Simulation summary

formula  space group  case  theory  result
Ti2Pt3Zn2  R-3m  (0001) surface, 13.2 Å film  r2SCAN+SOC  surface formation energy 1.0 J m⁻²
Pd<sub>3</sub>Ag (0001)  P6<sub>3</sub>/mmc, No. 194  9.1 Å slab  r2SCAN  density of states within about 0.2 eV of the Fermi energy 1.204 states/eV per atom
CdHg4STe4  Imm2  (100) surface, 6.8 Å film  PBEsol  EA 4.1 eV
Zr<sub>3</sub>NbC<sub>2</sub>N<sub>2</sub> (11-20)  P-6m2, No. 187  7.9 Å slab  PBEsol  surface formation energy 3.2 J m⁻²